First-principles data

With PBE+D4, we obtain for the gallium aluminum arsenide GaAl5As6 in Pmm2 (-3% biaxial strain in the (001) plane) a m_e* of 0.34 m₀.

Calculations on the beryllium titanium iron carbide Be2Ti3FeC in Fd-3m with GGA-PBE yield a magnetization M of 0.04 μ_B/atom.

Calculations on GeSnO3 in Amm2 with HSEsol yield a theoretical direct band gap of 3.662 eV.

Calculations on a two-dimensional structure of Sn2Ge2P2IBr (+1.5% biaxial strain in its plane) with GGA-PBEsol yield an energy relative to the unstrained structure of 2.145 meV/atom and an avg. in-plane σ_2D (tension > 0) of 1.149 N/m.

Calculations on the lithium iron platinum oxide Li3Fe3PtO8 in R-3m with HSE06 hybrid DFT (remark: not the ground state) yield a largest local spin magnetic moment μ_spin of 4.199 Bohr magnetons.

With GGA-PBEsol, we obtain for InGaAlP3 in P3m1 (remark: doubtful) an average electronic part of the relative permittivity of 10.02 and a long-wavelength refractive index n_∞ averaged over polarisation directions of 3.166.

Calculations on the rubidium lanthanum gold oxide RbLaAu4O8 in I-4 (-2.4% biaxial strain in the (001) plane) with WC yield a theoretical direct band gap of 1.488 eV.

With DFT-LDA, we obtain for VWS2Se2 in P-6m2 (+1% uniaxial strain along [1-100]) a density of states N(E) averaged over approximately E_F ± 0.2 eV of 0.564 states/eV per atom and a largest local spin magnetic moment μ_spin of 0.001 Bohr magnetons.

Calculations on the vanadium nickel tantalum silicide VNiTa2Si2 in Amm2 (at 6 GPa) with GGA-PBE yield a volume of 14.0 Å³/atom.

With PET-OMat-S (machine-learned potential), we obtain for ordered Sn1.5Ge0.5C in P3m1 a volume of 20.5 Å³/atom.

With SevenNet-l3i5 (machine-learned potential), we obtain for Pb3STe2 in P-3m1 an enthalpy of formation of -0.45 eV/atom.

Calculations on iron distannide in Fmmm with LDA (VWN) yield a magnetization M of 0.00 μ_B/atom.

Calculations on Sn2Cr4O9F2 in C2/m with PBE+U yield an enthalpy of formation of -1.99 eV/atom.

With GGA-PBE, we obtain for BiFePbBaO6 in F-43m (spins alternating (111) planes) (remark: doubtful: it includes the strain energy of another functional's geometry) an energy difference E − E(FM start) of -237.4 meV per Fe atom.

With GGA-PBEsol, we obtain for θ-alumina in C2/m (+1% biaxial strain in the (001) plane) a longest O–X distance (X = first-shell neighbor) of 2.016 Å and an out-of-plane strain normal to (001) of -0.523 %.

With GGA-PBEsol, we obtain for Zn3SeTe2 in Immm a ρ_calc of 6.902 g cm⁻³, a mean distance to the closest neighbouring atom of 2.700 Å, an a of 3.872 Å, a lattice parameter b of 5.550 Å, a cell parameter along the c axis of 11.87 Å and a mean Zn-site bond distance (CN = 6) of 2.774 Å.

With GGA-PBEsol, we obtain for the barium titanium tin oxide Ba2TiSnO6 in P4/mmm (remark: doubtful) a hole effective mass (harmonic mean over directions) of 1.154 m₀.

With RPBE+D3+SOC, we obtain for a two-dimensional structure of gallium selenide (on the lattice of GaS) a conduction band minimum below the vacuum level of 3.38 eV.

With GGA-PBE, we obtain for the tungsten titanium oxide WTiO4 in Cmmm (+1% biaxial strain in the (010) plane) a density of states N(E) averaged over approximately E_F ± 0.2 eV of 0.633 states/eV per atom.

With PET-OMAD-S (machine-learned potential), we obtain for a sheet of ZrTe2 (-0.75% biaxial strain in its plane) (remark: without LO-TO splitting) a top zone-centre optical mode of 227 cm⁻¹.

With PBE+D3(BJ), we obtain for MoSeTe in P-6m2 a bulk modulus B_0 of 53 GPa.

With GGA-PBE, we obtain for intermetallic Ti2CdPb in Pmmm a longest Pb–X distance (X = first-shell neighbor) of 3.084 Å.

With r2SCAN meta-GGA, we obtain for ordered Si0.5Ge0.25Sn0.25 in P3m1 (+1.5% uniaxial strain along [0001]) an average transverse strain of -0.255 %.

Calculations on NiSnPF in P4/mmm with GGA-PBE yield a density of states N(E) averaged over approximately E_F ± 0.2 eV of 1.068 states/eV per atom, a Fermi-surface average of v_F of 2.319 10⁵ m/s, a spin polarization near E_F of -79.55 % and a largest local spin magnetic moment μ_spin of 0.715 Bohr magnetons.